At the DFT-HSE06 level, a 2D form of TiHf2S6 shows an E_vac − E_CBM of 5.4 eV. According to DFT-PBEsol, the (010) surface of Al3P2As (Imm2) (17.6 Å film) has an E_vac − E_CBM of 4.6 eV. At the DFT-PBE level, CuPt-ordered GaAlAs2(11-20) surface (No. 160) (6.1 Å slab) shows a surface formation energy of 0.7 J m⁻². When SiC (3C, F-43m) is measured, the smallest direct gap is 6.0 eV (298 K). According to DFT-HSE06, SiC (No. 156) has a calculated lowest direct bandgap of 3.289 eV. According to DFT-PBE, Mn (No. 225) (remark: doubtful) has a lattice constant a of 3.509 Å. At the DFT-PBEsol level, TaNbC2(1 1 0) surface (No. 123) (8.9 Å slab) shows a mean distance to the closest neighbouring atom of 2.127 Å, a film thickness measured between the outermost atomic centers of 6.779 Å and a minimum interatomic distance of 2.034 Å. According to PBE+D3(BJ), Se-site P (site 2 of 4) in TaMoSe4 (No. 164) (1 out of 24) has a density of electronic states g(E) within roughly 0.4 eV on either side of the Fermi level of 0.366 states/eV per atom. According to DFT-r2SCAN, Ga substituting for Pt (site 2 of 3) in IrPt3Si4 (Pm) (8.33% Ga) has a density of electronic states g(E) within roughly 0.4 eV on either side of the Fermi level of 0.220 states/eV per atom. At the DFT-r2SCAN level, a (10-10) thin film of AuZnGa (about 12 Å thick, orientation given in the ordered crystal's axes, with silver in place of the outermost gold) shows a calculated energy band gap of 0.0 eV. According to PET-MAD-S 1.6 (machine-learned potential), In2GaAl2As5 (No. 8) has a formation enthalpy of -0.5 eV/atom. According to HSE06@PBE, a (001) thin film of Ba2SnO4 (approximately 13 Å thick, with Sr on the outermost Ba sites) has an E_vac − E_CBM of 1.7 eV. When C (diamond, Fd-3m) is measured, the bulk modulus is 442 GPa (isothermal). According to PET-OMat-S (machine-learned potential), lonsdaleite (C) (P63/mmc) has a B_0 of 426 GPa. According to DFT-PBEsol, Al3B5N8 (Cm) has a calculated largest energy gap near the Fermi level of 3.132 eV and a calculated occupied-unoccupied gap of 3.132 eV. Experiment gives LiNbO3 (R3c) a smallest direct gap of 4.3 eV (single crystal, 298 K, direct transition). According to DFT-PBEsol, ferroelectric LiNbO3 (R3c) has a calculated lowest direct bandgap of 3.525 eV. According to DFT-r2SCAN, the (11-20) surface of 1T-NiTe2 (P-3m1) (5.8 Å film) has a density of electronic states g(E) within roughly 0.2 eV on either side of the Fermi level of 0.695 states/eV per atom. According to DFT (LDA), the (001) surface of C54 TiGe2 (Fddd) (10.9 Å film) has a work function φ of 4.4 eV. At the DFT-r2SCAN level, InGaN2(11-20) surface (No. 166) (9.4 Å slab) shows an E_vac − E_CBM of 4.8 eV. In experiments on HfTiO4 (orthorhombic, Pbcn), the optical gap is 3.42 eV (nanostructure, nanocrystalline sputtered film, allowed indirect transition, optical transmission). At the HSEsol level, HfTiO4(1 0 0) surface (No. 5) (9.7 Å slab) shows a calculated energy band gap of 4.6 eV. According to DFT-r2SCAN, NiIrSi2 (No. 31) has a V/N of 13 Å3/atom. At the DFT-PBEsol level, HfZrCo2Ni2Si4 (No. 12) shows a density of electronic states g(E) within roughly 0.4 eV on either side of the Fermi level of 0.653 states/eV per atom. At the EAM (force field) level, TiWMo2Al12 (P-1) (remark: doubtful: the cell and its end members may not have kept one structure) shows an E_mix (ref. TiMoAl6 and WMoAl6, both C2/m) of -5.824 meV atom⁻¹. According to DFT-r2SCAN, a (101) thin film of CuO (approximately 8 Å thick, with Se on the outermost O sites) (remark: doubtful) has a work function φ of 5.0 eV. At the DFT-r2SCAN level, HfPtSi2(0 1 0) surface (No. 26) (13.6 Å slab) (remark: doubtful: it includes the strain energy of another functional's geometry) shows a surface formation energy of 2.6 J m⁻². At the PET-MAD-S 1.6 (machine-learned potential) level, Sc3AlN4 (No. 166) shows a formation enthalpy of -2.0 eV/atom. At the SCAN level, W substituting for V in VCoSb (F-43m) (1 in 8) (remark: doubtful: it includes the strain energy of another functional's geometry) shows a ΔE_sub of 1.4 eV. According to DFT (LDA), ZrTaN2 (No. 12) has a density of electronic states g(E) within roughly 0.2 eV on either side of the Fermi level of 0.319 states/eV per atom. At the DFT-PBE level, HfSiC2 (P3m1) shows a lattice constant a of 3.377 Å, a lattice constant c of 5.377 Å, a mass density of 7.211 g/cm3, a mean distance to the closest neighbouring atom of 1.957 Å and a mean interatomic distance between hafnium and its 4 nearest neighbouring atoms of 2.127 Å. According to DFT-PBEsol, ZrNb2Ga9 (No. 12) has a V/N of 16 Å3/atom. At the vdW-DF-cx level, Mo-site W (site 1 of 2) in TiMo3S8 (No. 187) (1 out of 12) (remark: doubtful: it includes the strain energy of another functional's geometry) shows a ΔE_sub of 0.2 eV. According to DFT-r2SCAN, In4GaAlN6 (No. 8) has a V/N of 14 Å3/atom. According to DFT (LDA), HfZr2CN2 (Imm2) (remark: doubtful: it includes the strain energy of another functional's geometry) has a formation enthalpy of -2.0 eV/atom. According to DFT-r2SCAN, Si-site In in Li2Si (No. 166) (1 out of 8) has a density of electronic states g(E) within roughly 0.4 eV on either side of the Fermi level of 0.177 states/eV per atom.